crystal & space group & case & method & remark & result & measured \\
\hline
monoclinic AlPSe$_{3}$ & C2/m & neutral selenium vacancy defect (VSe) (next to 2 Al and 1 P), 30-atom host supercell & HSE06+D3(BJ) & doubtful: the moment doesn't fit the electron count, so bands are partly filled on this k-mesh & calculated largest energy gap near the Fermi level 0.880 eV; calculated gap between the highest occupied and lowest unoccupied levels 0.000 eV; cell spin magnetic moment 1 Bohr magnetons; highest spin moment of any atom 0.415 Bohr magnetons & - \\
monoclinic HCuTlSeO$_{5}$ & P2$_{1}$/m & aluminum-on-thallium substitution (AlTl), 1-in-4 replacement & HISS & not the ground state; doubtful & calculated largest energy gap near the Fermi level 2.159 eV & - \\
cubic Rb$_{2}$MgMnF$_{6}$ & Fm-3m & indium-on-magnesium substitution (InMg), 1-in-4 replacement & DFT (r2SCAN) & - & calculated largest energy gap near the Fermi level 1.494 eV & - \\
orthorhombic InGa$_{2}$As$_{3}$ & Pmm2 & - & DFT (r2SCAN) & - & calculated largest energy gap near the Fermi level 0.461 eV; calculated gap between the highest occupied and lowest unoccupied levels 0.461 eV & - \\
In3Ga5Te4Se4 & Pm & - & r²SCAN-L & - & calculated largest energy gap near the Fermi level 0.776 eV; calculated gap between the highest occupied and lowest unoccupied levels 0.776 eV & - \\
orthorhombic NiTi$_{2}$O$_{5}$ & Cmcm & neutral oxygen vacancy defect (VO) (next to 2 Ni and 2 Ti), 48-atom host supercell & CAM-B3LYP & doubtful & calculated largest energy gap near the Fermi level 3.036 eV & - \\
rock-salt gallium(III) nitride & - & - & r²SCAN+rVV10 & - & calculated largest energy gap near the Fermi level 1.194 eV; calculated gap between the highest occupied and lowest unoccupied levels 1.194 eV & GaN (wurtzite, P63mc): band gap 3.4 eV (at Γ) \\
GeTe & - & neutral Ge-on-Te antisite in a sheet, 32-atom cell & DFT (r2SCAN) & - & calculated largest energy gap near the Fermi level 1.050 eV; calculated gap between the highest occupied and lowest unoccupied levels 1.050 eV & - \\